Task: estimate the rev-vdW-DF2 result for cyclo[CH(SiI2)CHCHCHCH] on Sc/Si-terminated (010)-oriented ScSi (axes chosen so that c < a < b) (remark: some starts fell apart, so it may be short-lived).
Answer: shortest I-Sc distance (adsorbate I, surface Sc) 2.96 Å, shortest C-Sc distance (adsorbate C, surface Sc) 2.43 Å, shortest H-Sc distance (adsorbate H, surface Sc) 2.26 Å, longest I-Si bond length in the adsorbate 2.77 Å, Si–C bond length in the adsorbate 1.96 Å and C–H bond length in the adsorbate 1.17 Å